Computed values

PBEsol+DMFT predicts that Zr2FeCo2 (Immm) has a theoretical bandgap energy of 0.0 eV.
HISS+SOC predicts that Ti2GaC (R3m) (under uniaxial strain of -1% in the [1-100] direction) has a theoretical bandgap energy of 0.0 eV.